According to r2SCAN+D3(BJ), Va_{In} (q = 0) in Ag1 In3 Ir1 Pd1 Y3 (P3) (27-atom cell) has an electronic DOS in a window of about ±0.4 eV centered on the Fermi energy of 0.520 states/eV per atom.